Calculated properties

Ta (Im-3m), In_Ta at the (112) CTB, with an in-plane translation away from the ideal structure by DFT (r2SCAN) -> Bader charge of In (on the site nearest the fault plane) -0.62 e, distance from In to its nearest atom (on the site nearest the fault plane) 2.912 Å, Bader charge of In (far from the fault) -0.65 e, distance from In to its nearest atom (far from the fault) 2.95 Å, relaxation volume (far from the fault) 2.8 Å³
bond scission of adsorbed AlHF2 that gives AlHF* and F* on ruthenium (0001) by harmonic transition-state theory on rev-vdW-DF2 (remark: this method missed its lab check on barriers) -> log10 of the forward rate constant in s⁻¹ (200 °C) 2.9, log10 of the forward rate constant in s⁻¹ (300 °C) 4.7, log10 of the forward rate constant in s⁻¹ (400 °C) 5.9, log10 of the backward rate constant in s⁻¹ (300 °C, per site at unit coverages) 11.5, log10 of the reaction probability per collision from the gas (300 °C) 0.0
gas-phase dissociation SiH3(SMe)⁻ (in loosely held pieces) → SiH3⁻ + SMe by ωB97M-V//ωB97X-D3(BJ) (remark: not checked against measurements; the ion is at best metastable) -> dissociation energy at 0 K 2.06 eV
monoclinic HfO2, defect pair of titanium substituting for hafnium and an oxygen vacancy (Ti_Hf–V_O), charge 0, spin 1, on the O site with 3 Hf at a mean 2.08 Å, about C1 symmetry, nucleus: O with 3 Hf at 2.05 to 2.10 Å, 3.65 Å from the atom with the most spin by hybrid DFT (HSE06) -> isotropic ¹⁷O hyperfine coupling a -3.97 MHz, axial ¹⁷O hyperfine coupling b (A∥ = a + 2b) -1.29 MHz, quadrupole coupling eQVzz/h of ¹⁷O 0.75 MHz, field-gradient asymmetry η 0.65, net spin on the atom (in its Voronoi cell) 0.034 electrons, net s spin on the atom (in its PAW sphere) 0.001 electrons
vacuum-separated Hf0.5Zr0.5O2 (001) slab containing 6 cation planes and constructed from the tetragonal structure (space group P42/nmc), indexed on a 3.6 × 3.6 × 5.2 Å cell, Hf and Zr in alternate planes, at +3% biaxial strain, bare, held to its symmetry by r²SCAN+rVV10 (remark: not checked against measurements; keeps its phase only while its symmetry is held) -> effective coordination number in cation layer 1 (counted from the surface, mean of both faces) 4.7, effective coordination number in cation layer 2 (counted from the surface, mean of both faces) 5.6, effective coordination number in cation layer 3 (counted from the surface, mean of both faces) 5.9
HfSiO4 (I41/amd), aluminum substituting for silicon (Al_Si), charge 0, spin 1/2, about Cs symmetry, nucleus: Si with 4 O at 1.62 to 1.63 Å, 3.29 Å from the atom with the most spin by hybrid DFT (HSE06) (remark: a lower, rearranged state exists; the isotropic part lacks core polarization) -> principal ²⁹Si hyperfine value (smallest in size) 0.92 MHz, principal ²⁹Si hyperfine value (middle in size) 1.79 MHz, principal ²⁹Si hyperfine value (largest in size) 2.00 MHz
gas-phase addition reaction Ru[C(CH2)3](CO)2 + CH3OH → RuH(CH3O)[C(CH2)3](CO)2, tmm: trimethylenemethane by ωB97X-D3(BJ) (remark: a species has a lower, rearranged form) -> Hirshfeld charge on the Ru in the product 0.42 e
elementary step *SiIN(C(CH3)(NCH3))(CH3) → *SiN(C(CH3)(NCH3))(CH3) + *I over CoSi2(111) (Si-terminated) by harmonic transition-state theory on r²SCAN+rVV10//rev-vdW-DF2 (remark: the same calculation in rev-vdW-DF2 missed its lab check on barriers) -> log10 of the forward rate constant in s⁻¹ (200 °C) 5.3, log10 of the forward rate constant in s⁻¹ (300 °C) 6.7, log10 of the forward rate constant in s⁻¹ (400 °C) 7.6, log10 of the backward rate constant in s⁻¹ (300 °C, per site at unit coverages) 0.8
rutile TiO2 with 2 Bi_Ti and 1 V_O per 8-f.u. cell, most stable arrangement identified, unstressed, Cm (No. 8), ideal rutile frame with a ≤ b, mechanically clamped monodomain at 0 K by DFT (LDA) (remark: the same calculation in r2SCAN+rVV10 missed its lab check; the cell is polar, so this may be a frozen ferroelectric's response; undoped rutile TiO2 comes out much too soft) -> lowest principal static permittivity 21.2, middle principal static permittivity 39.7, highest principal static permittivity 41.7
first transition state in the aqueous cleavage of the Ge-O bond of GeH2(SiH3)-OH (a cluster model of SiGe) by OH⁻, 3 further explicit waters, etchant at 1 mol/L, associative path; at this point: Ge-O forms and H transfer by B3LYP-D4/C-PCM -> Ge-O distance (bond to the leaving group) 1.918 Å, magnitude of the imaginary frequency 755 cm-1, Ge-O distance (forming bond) 2.433 Å, angle between the forming bond and the bond to the leaving group 170 degrees
the gas-phase reaction IrCp(vtms)(CO) → IrCp(vtms) + CO, vtms: vinyltrimethylsilane by ωB97M(2)//PBE0-D3(BJ) (remark: not checked against measurements) -> bond dissociation enthalpy at 298 K 210.3 kJ/mol
c-Si, silver at a substitutional site (Ag_Si), in the q = +1 charge state by HSE06 (partly with r²SCAN force constants) + T-matrix (remark: not checked against measurements; rough, as its electronic state depends on the k-points; rough, as an atom is too loosely held to be harmonic; the force constants are rough) -> resonant phonon-scattering frequency 1.3 THz